{"formula": "diffusion of the Si self-interstitial along the coincidence interface of tetragonal MoSi2(110) with Ti(0001)", "case": "matched at 4:9 surface cells, rotated by 0.1°, Ti strained by 2.8% and 2.5%", "xc": "GGA-PBEsol", "remark": "the same calculation in r2SCAN missed its lab check; an idealized interface; metastable, as the host can rebuild around the defect; the defect probably lies lower away from the interface", "segregation energy from the same defect in bulk MoSi2 (negative if bound) [eV]": -5.21}
{"formula": "diffusion of the Si self-interstitial along the coincidence interface of tetragonal MoSi2(110) with bcc Ta(110)", "case": "3:7 surface unit cells, twist angle 24.7°, in-plane strain in Ta of 1.4% and -3.1%", "xc": "GGA-PBEsol", "remark": "the same calculation in r2SCAN missed its lab check; an idealized interface", "segregation energy from the same defect in bulk MoSi2 (negative if bound) [eV]": -3.79}
{"formula": "diffusion of the Mo self-interstitial along the coincidence interface of tetragonal MoSi2(110) with two sheets of graphene", "case": "4 surface cells on 13 of graphene, rotated 13.9°, with graphene strained by 2.1% and 1.8%", "xc": "RPBE+D4", "remark": "the same calculation in r2SCAN missed its lab check; an idealized interface; its dispersion energy is unsure", "segregation energy from the same defect in bulk MoSi2 (negative if bound) [eV]": -6.84}
{"formula": "diffusion of the Si vacancy along the (114)[1-10] symmetric tilt grain boundary in C11b MoSi2", "xc": "RPBE", "remark": "not checked against measurements", "segregation energy from the same defect in bulk MoSi2 (negative if bound) [eV]": -2.33}
{"formula": "diffusion of the Si vacancy along the coincidence interface of tetragonal MoSi2(110) with Ti-terminated TiN(111)", "case": "lattices matched 4:9 by surface cells, in-plane rotation 0.1°, TiN lattice strained to fit by 0.9% and 0.6%", "xc": "r2SCAN meta-GGA", "remark": "this method missed its lab check; an idealized interface", "segregation energy from the same defect in bulk MoSi2 (negative if bound) [eV]": -1.53}